First-principles data

| Compound | Symmetry | Functional | Remark | Formation energy referenced to the Cm phases of In₂PSb and Al₂PSb [meV/atom] |
|---|---|---|---|---|
| Al₃InP₂Sb₂ | No. 8 | PBE0 | doubtful: it includes the strain energy of another functional's geometry | 6.993 |